Simulation summary

Crystal; System; Functional; Remark; Transport cross-section σ_tr at E = 100 eV [Å²]; Transport cross-section σ_tr at E = 300 eV [Å²]; Transport cross-section σ_tr at E = 1000 eV [Å²]; Transport cross-section σ_tr at E = 3000 eV [Å²]
isolated system of one neutral rubidium atom and one neutral yttrium atom; CM-frame energies, classical scattering off the repulsive wall of the lowest electronic state found; scalar-relativistic r2SCAN; not checked against measurements; 5.21; 3.11; 1.59; 0.830